Within LDA, the (11$\bar{2}$0) face of Zn$_2$CdMgO$_4$ in P3m1, no. 156 (6.5 Å thick) is found to have a surface energy σ of 1.14 J/m^2. The (0 0 1) face of orthorhombic Co$_2$P (9.8 Å thick) was studied in PBEsol, where its surface energy σ equals 2.34 J/m^2. Within PET-OMat-S (machine-learned potential), the (11$\bar{2}$0) face of MoHfN$_2$ in P$\bar{6}$m2, no. 187 (6.0 Å thick) is found to have a surface energy σ of 1.11 J/m^2. The (110) surface of TaW in Pm-3m (11.5 Å film) was studied in LDA (remark: doubtful: it includes the strain energy of another functional's geometry), where its surface energy σ equals 3.26 J/m^2. Within PBE, the (10$\bar{1}$0) face of 1T-TiLiS$_2$ (11.7 Å thick) (remark: doubtful: it includes the strain energy of another functional's geometry) is found to have a surface energy σ of 0.53 J/m^2. Within r2SCAN, the (11$\bar{2}$0) face of h-WO$_3$ in P6/mmm, no. 191 (12.4 Å thick) is found to have a surface energy σ of 1.26 J/m^2. The (111) surface of Co in Fm-3m (18.3 Å film) was studied in EAM (force field), where its surface energy σ equals 1.95 J/m^2. Measurements on Co (Fm-3m) find a mean surface energy of 1.95 J/m² (solid-vapour, near melting point). Within PBE, the (110) surface of ZnO in F-43m (4.9 Å film) is found to have a surface energy σ of 0.91 J/m^2. The (010) surface of CdHgZnTe3 in Imm2 (9.2 Å film) was studied in PET-MAD-S 1.6 (machine-learned potential), where its surface energy σ equals 0.26 J/m^2. The (111) surface of LuIn3 in Pm-3m (7.8 Å film) was studied in LDA (remark: doubtful: it includes the strain energy of another functional's geometry), where its surface energy σ equals 0.95 J/m^2. Within PBEsol, the (0 1 0) face of thenardite (Na$_2$SO$_4$) (9.8 Å thick) is found to have a surface energy σ of 0.41 J/m^2. Within MACE-MPA-0 (machine-learned potential), the (1 1 0) face of CrWSi$_4$ in C2/m, no. 12 (11.6 Å thick) is found to have a surface energy σ of 2.00 J/m^2. The (1 0 0) face of TiSi in Cmmm, no. 65 (16.3 Å thick) was studied in PBE (remark: doubtful: it includes the strain energy of another functional's geometry), where its surface energy σ equals 1.44 J/m^2. Within PET-OMat-S (machine-learned potential), the (11$\bar{2}$0) face of CuPt-ordered GaAs$_{0.5}$Sb$_{0.5}$ in R3m, no. 160 (6.3 Å thick) is found to have a surface energy σ of 0.47 J/m^2. The (100) surface of CsCNS in Pnma (8.2 Å film) was studied in PBE, where its surface energy σ equals 0.08 J/m^2. Within PBE, the (1 0 0) face of TiZrN in Pmn2$_1$, no. 31 (7.9 Å thick) is found to have a surface energy σ of 2.23 J/m^2. Within PET-MAD-S 1.6 (machine-learned potential), the (0001) face of Pb$_2$W in P6$_2$22, no. 180 (7.6 Å thick) is found to have a surface energy σ of 0.56 J/m^2. Within r2SCAN+rVV10, the (0 1 0) face of Nb$_4$CN in P2$_1$/m, no. 11 (9.3 Å thick) (remark: doubtful: it includes the strain energy of another functional's geometry) is found to have a surface energy σ of 3.28 J/m^2. The (0 1 0) face of PdFe$_3$ in Cmmm, no. 65 (8.4 Å thick) was studied in PET-OMat-S (machine-learned potential), where its surface energy σ equals 1.78 J/m^2. The (0 0 1) face of SnHfO$_4$ in P2$_1$/c, no. 14 (10.7 Å thick) was studied in PET-OMAD-S (machine-learned potential), where its surface energy σ equals 1.45 J/m^2. Within PBE, the (010) surface of CoNiGeSi in Pmc21 (17.4 Å film) (remark: doubtful: it includes the strain energy of another functional's geometry) is found to have a surface energy σ of 2.14 J/m^2. Within PET-OMAD-S (machine-learned potential), the (11-20) surface of In2NAs in R3m (5.8 Å film) is found to have a surface energy σ of 0.54 J/m^2. The (11-20) surface of AuAg in P-6m2 (7.3 Å film) was studied in EAM (force field), where its surface energy σ equals 1.13 J/m^2. The (0 0 1) face of rutile WO$_2$ (4.0 Å thick) was studied in PBEsol, where its surface energy σ equals 2.00 J/m^2. Within PBE, the (1 1 0) face of Co$_2$HfSc in Fm$\bar{3}$m, no. 225 (8.9 Å thick) is found to have a surface energy σ of 1.72 J/m^2. Within vdW-DF, the (1 1 0) face of cubic GaN (6.4 Å thick) (remark: doubtful: it includes the strain energy of another functional's geometry) is found to have a surface energy σ of 1.78 J/m^2. The (1 0 0) face of ordered W$_{0.2}$Mo$_{0.8}$ in C2/m, no. 12 (19.4 Å thick) was studied in EAM (force field), where its surface energy σ equals 2.45 J/m^2. The (0001) face of Al$_3$Cu$_2$ in P$\bar{3}$m1, no. 164 (15.0 Å thick) was studied in PBEsol, where its surface energy σ equals 1.36 J/m^2. Within PET-OMAD-S (machine-learned potential), the (11-20) surface of wurtzite MgSe in P63mc (6.3 Å film) is found to have a surface energy σ of 0.47 J/m^2. Within Tersoff (force field), the (110) surface of zinc-blende GaAs in F-43m (10.0 Å film) is found to have a surface energy σ of 0.92 J/m^2. Measurements on it find a surface energy of 0.86 J/m² (zinc-blende, (110) face). The (100) surface of MgZn4O5 in C2/m (8.7 Å film) was studied in r2SCAN, where its surface energy σ equals 2.25 J/m^2. The (100) surface of In5P2As2Sb in I-4m2 (6.4 Å film) was studied in LDA, where its surface energy σ equals 0.68 J/m^2.